First-principles data

crystal; space group; case; theory; remark; result
WNb3; P4/mmm; +1.6% biaxial strain in the (100) plane; r2SCAN meta-GGA; -; "near-Fermi-level density of states (DOS, window half-width ≈ 0.2 eV) 1.057 states/eV per atom; strain energy 2.992 meV/atom; ⟨σ∥⟩ (tension positive) 2.044 GPa"
Er-Ni-Ag compound ErNi₄Ag; F4̄3m; -1.5% biaxial (001) strain at constant perpendicular cell length; DFT (PBEsol); doubtful; "near-Fermi-level density of states (DOS, window half-width ≈ 0.2 eV) 1.998 states/eV per atom; spin polarization near EF -53.49 %; strain energy -34.61 meV/atom"
ω-Ta; P6/mmm; -; DFT (PBEsol); -; "near-Fermi-level density of states (DOS, window half-width ≈ 0.2 eV) 1.040 states/eV per atom; average Fermi velocity 4.587 10⁵ m/s"
TaO₂ (tantalum dioxide); I4₁/amd; -; r2SCAN meta-GGA; -; near-Fermi-level density of states (DOS, window half-width ≈ 0.2 eV) 0.213 states/eV per atom